Calculated properties

crystal & symmetry & system & method & calculated band-gap energy [eV] & experiment \\
\hline
NiAs-type AlP & - & - & OFR2 & 0.00 & AlP (F-43m): band gap 2.5 eV (0 K) \\
CsGaCl3 (cesium gallium chloride) & P-1, No. 2 & (010) surface, 6.6 Å thin film & HISS+SOC & 5.61 & - \\